DFT results

crystal	case	theory	remark	log10 of the uptake rate ratio of Cu(111) to SiO2 at 150 °C
bare Cu(111) versus amorphous SiO2 with 4.1 OH per nm²	initial uptake of methoxo(methyl)bis(methylcyclopentadienyl)hafnium after the inhibitor acetic acid (100 Pa; a layer with a one-molecule gap in each cell wherever it stays), precursor at 10 Pa	transition-state theory on optB88-vdW//r2SCAN+rVV10 (no better than guessing on published processes)	r2SCAN+rVV10 missed its lab check on sticking probabilities; first steps on ideal surfaces, not a film's selectivity; one patch of a glass that a learned potential made; the reference surface relaxed to a lower form; the slab has a lower form; this approach missed its lab check on selectivity; uptake on Cu(111) is rough	-10.4